DFT results

AlAs:Se (F-43m, N_Se = 6.8×10²⁰ cm⁻³, 3.12% of As sites) (periodically repeated neutral dopants, lattice constants fixed at the undoped r2SCAN values) was studied in r2SCAN meta-GGA (remark: not checked against measurements), where its mean Δa/a_0 (free cell) equals -0.039 %, its (Δa/a)/N_dopant equals -0.57 Å^3 and its calculated band gap change due to dopant-induced lattice strain alone equals -0.002 eV. Si3Ge (P-4m2) with C on 1.56% of the Ge sites (1.9×10²⁰ cm⁻³) (ordered alloy, periodic array of neutral dopants, at the undoped r2SCAN lattice) was studied in r2SCAN meta-GGA (remark: not checked against measurements), where its mean Δa/a_0 (free cell) equals -0.177 %, its lattice strain Δc/c₀ at zero stress equals -0.184 %, its relative linear expansion perpendicular to c expected on cell optimization equals -0.173 %, its (Δa/a)/N_dopant equals -9.38 Å^3 and its calculated band gap change due to dopant-induced lattice strain alone equals -0.011 eV.